| Crystal | Symmetry | Case | Theory | Average displacement of first-nearest-neighbor atoms away from the defect site [Å] | Largest displacement of a host atom [Å] |
|---|---|---|---|---|---|
| BaTlSiH | P3m1 | neutral Si vacancy, 36-atom cell | PBEsol | -0.320 | 0.321 |
| trigonal SnGeSi | P3m1, No. 156 | neutral germanium vacancy (VGe) (next to 4 Sn), 24-site supercell | r2SCAN | -0.245 | 0.413 |
| Al2CTe | R3m | neutral Al-on-Te antisite, 64-atom cell | PBEsol | -0.157 | 0.321 |
| HfGe2SiO8 | P2 | neutral O vacancy (next to 1 Ge, 1 Hf and 1 Si), 24-atom cell | PBE | -0.076 | 0.213 |